Computed values

| crystal | symmetry | theory | reflectance (450 nm) [%] | reflectance (550 nm) [%] | reflectance (633 nm) [%] | reflectance (650 nm) [%] |
|---|---|---|---|---|---|---|
| SrPt2In7 | I4/mmm | DFT (r2SCAN) | 67 | 65 | 64 | 64 |
| Pd₈Ge₂P | C2/m, No. 12 | DFT (r2SCAN) | 49 | 54 | 55 | 55 |
| NiLaO₃ | I4/mcm, No. 140 | r2SCAN+U | 14 | 15 | 19 | 21 |
| AuGeSiP3 | Cm | DFT (r2SCAN) | 46 | 44 | 43 | 43 |
| V4GaC3 | P63/mmc | DFT (r2SCAN) | 50 | 53 | 58 | 58 |
| La3Cu4Ga2 | C2/m | DFT (r2SCAN) | 50 | 59 | 63 | 63 |
| Ca2RhAg | Fm-3m | DFT (r2SCAN) | 62 | 68 | 64 | 63 |
| La7Co2In2 | Cmmm | DFT (r2SCAN) | 52 | 53 | 54 | 55 |